Q: What does rev-vdW-DF2 give for Cl1 Cr2 I1 Se2 (space group Pmm2)?
A: The calculated band gap is 0.0 eV.

Q: What does HSE06+D3 give for Al2 Cd2 Se3 Te2 (space group P-3m1) ((0001) biaxial strain, ε = -3%)?
A: The calculated band gap is 1.6 eV.

Task: estimate the PBEsol result for Pb2ZnWO6 (space group I4/m).
Answer: calculated band gap 2.3 eV

Q: What does AM05 give for Cu2 Mg1 Pd3 (space group P-3m1) ((10-10) biaxial strain, ε = +1.5%)?
A: The calculated band gap is 0.0 eV.

Task: estimate the AM05 result for Sc2FeC2 (space group C2/m).
Answer: calculated band gap 0.0 eV

Q: What does r2SCAN give for Tl2TeO2F4 (space group I4/m)?
A: The calculated band gap is 3.2 eV.

Task: estimate the rev-vdW-DF2 result for ordered WSe₁.₂₅Te₀.₇₅ (space group P3m1) (remark: doubtful: the smearing may have much effect on the result).
Answer: calculated band gap 0.2 eV

Q: What does DSH give for PbTiO₃ (PTO) (space group R3m) (in the PbHfO₃ lattice)?
A: The calculated band gap is 4.5 eV.

Task: estimate the HSE06 result for Cr3 Ir13 (space group Amm2).
Answer: calculated band gap 0.0 eV

Task: estimate the PBEsol result for Y4HfNi5 (space group P4/mmm).
Answer: calculated band gap 0.0 eV

Q: What does HSE06 give for BaVAs2O8 (space group C2/m) (+1% biaxial strain in the (001) plane, other dimensions held)?
A: The calculated band gap is 2.8 eV.

Task: estimate the BEEF-vdW result for Sr3GeS (space group Pm-3m) (on the lattice of Sr3SnS).
Answer: calculated band gap 0.0 eV

Task: estimate the HSE06 result for chalcopyrite copper indium telluride ((001) biaxial strain, ε = +2%).
Answer: calculated band gap 0.9 eV
Measurements on CuInTe2 (I-42d) find a band gap of 0.97 eV (single crystal, 300 K, direct, n-type, In-annealed, optical absorption).

Task: estimate the rMS-RPBEl result for Fe3 Ir1 Si4 (space group R3).
Answer: calculated band gap 0.0 eV

Q: What does rev-vdW-DF2 give for Sb2 Se6 Sn3 (space group P-31m)?
A: The calculated band gap is 0.0 eV.

Task: estimate the HSE06+D3(BJ) result for CF₄ (tetrafluoromethane) (space group Fdd2).
Answer: calculated band gap 11.7 eV